Simulation summary

amorphous Al2O3 with 7.2 OH per 100 Å² of surface, Mo(C6H6)2 adsorbed on a full inhibitor layer of aniline (bound by aniline + OH* → C6H6N* + H2O; 4.5 per nm²), 1.11 nm² surface unit cell, gas-phase pressure of 10 Pa by transition-state theory on optB88-vdW//r²SCAN+rVV10 (remark: not checked against measurements; a structure isn't fully relaxed; one patch of a glass that a learned potential made; the slab has a lower form; with estimated vibrations) → log10 of the equilibrium fractional coverage by the intact molecule, ignoring reactions (250 °C) -6.4
amorphous SiO2 with 4.1 OH per 100 Å² of surface, pyridine adsorbed, 1.45 nm² surface unit cell, gas-phase pressure of 10 Pa by transition-state theory on rev-vdW-DF2//r²SCAN+rVV10 (remark: not checked against measurements; one patch of a glass that a learned potential made; the slab has a lower form) → log10 of the equilibrium fractional coverage by the intact molecule, ignoring reactions (250 °C) -2.1
bare ruthenium(0001), HfI4 adsorbed on a full inhibitor layer of 3-hexyne (bound by hexyne → C6H9* + ½ H2; 3.2 per nm²), 1.57 nm² surface unit cell, gas-phase pressure of 10 Pa by transition-state theory on optB88-vdW//r²SCAN+rVV10 (remark: not checked against measurements; with estimated vibrations) → log10 of the equilibrium fractional coverage by the intact molecule, ignoring reactions (250 °C) -7.9
amorphous Si3N4 film surface with NH2 and NH site densities of 4.3 and 4.3 nm⁻², respectively, (cyclopentadienyl)tris(dimethylamido)hafnium adsorbed on a full inhibitor layer of methanesulfonic acid (bound by MeSO3H + NH2* → CH3SO3* + NH3; 3.4 per nm²), 1.16 nm² surface unit cell, gas-phase pressure of 10 Pa by transition-state theory on rev-vdW-DF2//r²SCAN+rVV10 (remark: not checked against measurements; one patch of a glass that a learned potential made; the slab has a lower form; with estimated vibrations) → log10 of the equilibrium fractional coverage by the intact molecule, ignoring reactions (250 °C) -9.3
bare tungsten(110), dicarbonyl(cyclopentadienyl)cobalt adsorbed, 1.13 nm² surface unit cell, gas-phase pressure of 10 Pa by transition-state theory on r²SCAN+rVV10 (remark: the adsorbed molecule has a nearly broken bond) → log10 of the equilibrium fractional coverage by the intact molecule, ignoring reactions (250 °C) 0.0
clean TiN(100) surface, diethyl disulfide adsorbed, 1.16 nm² surface unit cell, gas-phase pressure of 10 Pa by transition-state theory on rev-vdW-DF2//r²SCAN+rVV10 (remark: not checked against measurements) → log10 of the equilibrium fractional coverage by the intact molecule, ignoring reactions (250 °C) -4.8
bare Mo(110), MoCl5 adsorbed on a full inhibitor layer of trimethylamine (bound by NMe3 → C3H8N* + ½ H2; 3.3 per nm²), 1.54 nm² cell, gas at 10 Pa by transition-state theory on r²SCAN+rVV10 (remark: not checked against measurements; the inhibitors move aside, over an unknown barrier; with estimated vibrations) → log10 of the equilibrium fractional coverage by the intact molecule, ignoring reactions (400 °C) 0.0
amorphous HfO2 with 6.7 OH per 100 Å² of surface, (cyclopentadienyl)tris(dimethylamido)hafnium adsorbed on a full inhibitor layer of butyltrihydroxysilane (bound by Si(nBu)(OH)3 + OH* → SiC4H11O3* + H2O; 4.2 per nm²), less one molecule per cell,, 1.19 nm² surface unit cell, gas-phase pressure of 10 Pa by transition-state theory on optB88-vdW//r²SCAN+rVV10 (remark: not checked against measurements; one patch of a glass that a learned potential made; the reference layer relaxed to a lower form; with estimated vibrations) → log10 of the equilibrium fractional coverage by the intact molecule, ignoring reactions (250 °C) -5.1
bare copper(111), tetrakis(dimethylamido)hafnium adsorbed on a full inhibitor layer of thiophene (bound by thiophene → C4H3S* + ½ H2; 4.7 per nm²), 1.48 nm² surface unit cell, gas-phase pressure of 10 Pa by transition-state theory on r²SCAN+rVV10 (remark: not checked against measurements; with estimated vibrations) → log10 of the equilibrium fractional coverage by the intact molecule, ignoring reactions (250 °C) -10.2